Simulation summary

LAK on r²SCAN geometries predicts that a Ga atom (bonded to 4 O at 1.82 to 1.89 Å) in amorphous GaZnO_x (Ga/Zn = 2/1) (no defects, quench #2) (remark: such values missed their lab check; a learned potential made the glass) has a NQCC C_Q for Ga-71 of 18.9 MHz. DFT-r2SCAN gives a Ga atom (bonded to 4 O; 3.44 Å from the defect) at interstitial H (charge +1; as a hydroxyl; nearest metals In at 2.7 Å, In at 2.7 Å, Ga at 2.8 Å, In at 2.8 Å and In at 2.9 Å) in amorphous InGaO_x (In/Ga = 1/1) (remark: such values missed their lab check; a learned potential made the glass; includes a lasting rearrangement of the glass) a NQCC C_Q for Ga-71 of -19.7 MHz and a η (EFG) of 0.29. LAK on r²SCAN geometries predicts that a Ga atom (bonded to 5 O; 3.93 Å from the defect) at an O vacancy holding one H (charge +1; as H on metal; the missing O was bonded to 3 Ga; nearest metals Ga at 1.7 Å, Ga at 1.9 Å, Ga at 2.5 Å, Ga at 3.1 Å and Ga at 3.5 Å) in amorphous Ga2O3 (remark: such values missed their lab check; a learned potential made the glass) has a NQCC C_Q for Ga-71 of -12.5 MHz. LAK on r²SCAN geometries predicts that a Ga atom (neighbours O at 1.88, 1.92, 2.00 and 2.01 Å; H at 1.68 Å; nearest metal Zn at 2.77 Å; 1.68 Å from the defect) at interstitial H (charge -1; as H on metal; nearest metals Ga at 1.7 Å, Zn at 1.8 Å, Ga at 3.1 Å, In at 3.4 Å and In at 3.5 Å) in amorphous InGaZnO4 of low density (4.75 g/cm³) (remark: such values missed their lab check; a learned potential made the glass; usually not the lowest form at this charge) has a NQCC C_Q for Ga-71 of 15.8 MHz and a η (EFG) of 0.22.